## α-cristobalite SiO2(101) surface with 4.9 single silanol groups/nm², reaction B-O-H* + SiH3(NiPr2) → B-O-SiH3* + HNiPr2 (next cycle's ligand exchange; following O-H* + BCl3 → O-BCl2* + HCl and then O-BCl2* + H2O → O-BCl(OH)* + HCl and then O-BCl(OH)* + H2O → O-B(OH)2* + HCl; the grafted B is bonded to one O of the surface), 1.63 nm² cell
HSE06-D3(BJ)//r2SCAN+rVV10 results
calculated HOMO–LUMO gap of the thin slab before reaction (including surface states): 7.70 eV
slab HOMO energy vs. vacuum before reaction: -8.98 eV
energy of the slab's lowest unoccupied state relative to the vacuum level before reaction: -1.28 eV
calculated electronic gap of the thin slab model with its surface states following the reaction and release of any volatile product: 7.66 eV
E_HOMO − E_vac of the slab after the reaction step with any gaseous product removed: -8.94 eV
lowest unoccupied orbital energy of the slab on the vacuum scale after the step, once any gaseous product has left: -1.28 eV

## clean silicon (001) surface with the 2×1 reconstruction, reaction AlCl3(g) → AlCl2* + Cl* (dissociative adsorption; the two halves go to the two atoms of one dimer) at whichever two nearby dimer atoms give the lowest path (bare Si and bare Si), 2.36 nm² cell
HSE06-D3(BJ)//r2SCAN+rVV10 results
remark: its k-points omit Γ, so the gap may be too wide
calculated HOMO–LUMO gap of the thin slab before reaction (including surface states): 0.94 eV
slab HOMO energy vs. vacuum before reaction: -5.49 eV
energy of the slab's lowest unoccupied state relative to the vacuum level before reaction: -4.55 eV
calculated gap between the highest occupied and lowest unoccupied levels of the thin slab bearing the adsorbed products (surface states included): 1.00 eV

## β-Si3N4(0001) with 6.0 × 10¹⁴ NH2/cm² and 6.0 × 10¹⁴ NH/cm², etch step (*N)SiF3 + PF3(g) → *N(PF2) + SiF4(g) (PF3 breaking the last Si-N back bond; once the site has reacted with 2 HF), 1.50 nm² cell
HSE06-D3(BJ)//r2SCAN+rVV10 results
calculated HOMO–LUMO gap of the thin slab before the step, including surface states: 4.48 eV
slab HOMO energy vs. vacuum before the reaction step: -5.32 eV
slab LUMO energy vs. vacuum before the reaction step: -0.84 eV
calculated E_LUMO − E_HOMO of the reacted thin slab (surface states counted, any gas product removed): 4.44 eV
vacuum-referenced energy of the slab's highest occupied state after reaction and desorption of any volatile product: -5.23 eV
bottom of the slab's unoccupied states relative to vacuum at the end of the step, with any evolved gas removed: -0.78 eV

## Si0.5Ge0.5(100)-2×1 with one F saturating the dangling bond of each dimer atom, etch step F2(g) → F (on a further Ge and a further Si) + F (on the site's neighbour Si), with the surface's Ge-Si parted (the first reaction of F2 near the Ge-Si dimer bond of (*Ge)(*Si)(*SiF)GeF), at a site with one Ge that starts bonded to F at 1.75, Si at 2.40, Si at 2.47 and Ge at 2.44 Å, 1.22 nm² cell
r2SCAN+rVV10 results
remark: its k-points omit Γ, so the gap may be too wide; one random arrangement of the alloy; the saddle may be that of another motion
calculated thin-slab bandgap (transition state, surface states included): 1.03 eV